Cu2GeTe3 (space group Imm2) by r²SCAN => ρ_calc 6.01 g/cm³, E_compound − E_competing phases 12 meV/atom, cohesive energy E_c 3.20 eV atom⁻¹, density of states at the Fermi level 0.16 per eV per atom [experimental value: Cu2GeTe3 (cubic, F-43m): density 6.14 g/cm³]
Ag2MgGeS4 (space group Pc, monoclinic) by r²SCAN => ρ_calc 4.08 g/cm³, E_compound − E_competing phases 0 meV/atom, cohesive energy E_c 3.55 eV atom⁻¹
CdAlSbTe (space group R3m, rhombohedral) by r2SCAN+rVV10 => ρ_calc 4.96 g/cm³, E_compound − E_competing phases 201 meV/atom, cohesive energy E_c 2.77 eV atom⁻¹, density of states at the Fermi level 0.14 per eV per atom
KTlO (space group C2/m, monoclinic) by optB86b-vdW => ρ_calc 6.20 g/cm³, E_compound − E_competing phases -81 meV/atom
Ba24Sr11VO36 (space group P1) by r²SCAN => ρ_calc 5.71 g/cm³, E_compound − E_competing phases 49 meV/atom, cohesive energy E_c 5.21 eV atom⁻¹
Sr3Zr2O7 (space group Ccce, orthorhombic) by r2SCAN+rVV10 => ρ_calc 5.27 g/cm³, E_compound − E_competing phases 18 meV/atom, cohesive energy E_c 6.68 eV atom⁻¹
CaCu3V4O12 (space group Im-3, cubic) by r²SCAN => ρ_calc 5.43 g/cm³, E_compound − E_competing phases 28 meV/atom, cohesive energy E_c 5.53 eV atom⁻¹, density of states at the Fermi level 0.30 per eV per atom
RbHf5Te8 (space group C2/m, monoclinic) by r²SCAN => ρ_calc 7.96 g/cm³, E_compound − E_competing phases 22 meV/atom, cohesive energy E_c 4.60 eV atom⁻¹, density of states at the Fermi level 0.31 per eV per atom
BiGaS3 (space group Ama2, orthorhombic) by r2SCAN+rVV10 => ρ_calc 4.87 g/cm³, E_compound − E_competing phases 43 meV/atom, cohesive energy E_c 3.55 eV atom⁻¹
ScMo2O6 (space group P21/c) by r²SCAN => ρ_calc 5.42 g/cm³, E_compound − E_competing phases 34 meV/atom, cohesive energy E_c 6.17 eV atom⁻¹, density of states at the Fermi level 0.29 per eV per atom
reidite-type HfSiO4 by r²SCAN => ρ_calc 7.74 g/cm³, E_compound − E_competing phases 71 meV/atom, cohesive energy E_c 7.12 eV atom⁻¹ [experimental value: density 7.76 g/cm³ (scheelite type)]
LaNiBiO (space group P4/nmm, tetragonal) by r²SCAN => ρ_calc 8.69 g/cm³, E_compound − E_competing phases 108 meV/atom, cohesive energy E_c 5.15 eV atom⁻¹, density of states at the Fermi level 0.51 per eV per atom